DFT results

monoclinic LaRuZn3 (P2_1/m) | r²SCAN | mean imaginary part of the interband dielectric function from 800 to 2500 nm: 32